{"formula": "Ca2Rh4SbAs3", "sg": "P-4m2", "xc": "r2SCAN", "PDOS(EF) of calcium 3d orbitals per eV per atom of Ca": 0.29, "PDOS(EF) of rhodium 4d orbitals per eV per atom of Rh": 0.62, "PDOS(EF) of antimony 5s orbitals per eV per atom of Sb": 0.068, "PDOS(EF) of antimony 5p orbitals per eV per atom of Sb": 0.35, "PDOS(EF) of arsenic 4s orbitals per eV per atom of As": 0.038, "PDOS(EF) of arsenic 4p orbitals per eV per atom of As": 0.36}
{"formula": "CaIn4MgPd2", "sg": "Amm2, #38", "xc": "r2SCAN", "PDOS(EF) of calcium 3d orbitals per eV per atom of Ca": 0.24, "PDOS(EF) of palladium 4d orbitals per eV per atom of Pd": 0.13, "PDOS(EF) of indium 5s orbitals per eV per atom of In": 0.051, "PDOS(EF) of indium 5p orbitals per eV per atom of In": 0.37}
{"formula": "Ba3Mg2P4", "sg": "C2/m, #12", "xc": "r2SCAN+rVV10", "PDOS(EF) of barium 5d orbitals per eV per atom of Ba": 0.018, "PDOS(EF) of phosphorus 3p orbitals per eV per atom of P": 0.021}
{"formula": "InNTiZr", "sg": "P-3m1, #164", "xc": "r2SCAN", "PDOS(EF) of zirconium 4d orbitals per eV per atom of Zr": 0.45, "PDOS(EF) of titanium 3d orbitals per eV per atom of Ti": 1.03, "PDOS(EF) of indium 5s orbitals per eV per atom of In": 0.013, "PDOS(EF) of indium 5p orbitals per eV per atom of In": 0.12, "PDOS(EF) of nitrogen 2p orbitals per eV per atom of N": 0.035}